Computed values

Within GGA-PBEsol, the (11-20) surface plane of Ga2NAs (R3m, No. 160) (thickness t = 3.6 Å) is found to have an electron affinity of 3.45 eV.